Simulation summary

[r²SCAN] WMo2N6 (Cmcm): ρ = 8.96 g/cc, formation energy with respect to competing phases = 74 meV/atom, E_coh = 5.72 eV per atom
[r²SCAN] Ta2MnB2 (P4/mbm): maximum on-site magnetic moment = 1.36 μB, volume magnetization μ0M = 0.00 T, abs((N_↑ − N_↓)/(N_↑ + N_↓)) at EF = 0.00 %, E(lowest non-FM order) − E(FM) = -27 meV per magnetic atom
[the learned potential PET-MAD, at its own relaxed structure and not DFT's] ScGeBO5 (No. 2): volume V after geometry optimisation with a machine-learned force field = 9.86 Å3/atom, MLIP formation energy (MLIP-relaxed structures) = -2.641 eV per atom, ΔE_MLIP vs. competing phases (all phases MLIP-relaxed) = 98 meV/atom
[r²SCAN] FeCo5Ga6 (No. 71): calculated bandgap energy = 0.0 eV
[r2SCAN+rVV10] ordered MgTe0.75S0.25(010) (No. 25): surface energy per unit area = 0.5 J/m2
[DD-r2SCANH with spin-orbit coupling] Ca2SnS4 (P21/m): calculated bandgap energy = 2.5 eV; vs lab value: Ca2SnS4 (orthorhombic): band gap 2.32 eV
[r²SCAN] Mn2Fe3Ge(10-11) (No. 194): surface energy per unit area = 1.8 J/m2
[r²SCAN] ZnAlGeN3 (I-42d): average volume per atom = 11 Å3/atom
[r2SCAN+U] InGaV2O6 (P21): formation energy = -2.3 eV per atom
[r²SCAN] FeAl2 (Fddd), no spin: formation energy = -0.2 eV per atom; vs lab value: FeAl2 (P-1): formation enthalpy -81.46 kJ/mol (298 K)
[G0W0 from HSE06 with spin-orbit coupling] Bi2Te3 (No. 12): E_inv (G0W0, negative for inverted bands) = 0.43 eV, class margin from G₀W₀ quasiparticle energies = 0.43 eV, lasting inversion energy from one-shot GW = 0.43 eV
[r2SCAN+rVV10] CrNbRuSe6 (No. 7): formation energy = -0.7 eV per atom
[PBEsol+DMFT at 600 K with a fixed double counting] TiMoFe4 (No. 216), double counting: fixed, bands: pbesol, kelvin: 600: spectral weight on magnetic ions normalised to the total at the poorer edge of the DMFT energy gap, assigned 0 if there is no gap or a broad band sets it = 0.00 %
[r²SCAN] Mn2TiTe4 (Cmmm): modulus of rigidity (G) = 23 GPa, Young's modulus E = 58 GPa
[r²SCAN] ordered In0.4Al0.6N (No. 33): magnetic moment = 0.0 Bohr magnetons per atom
[r²SCAN] La2TiAu4O2 (No. 63): calculated bandgap energy = 0.0 eV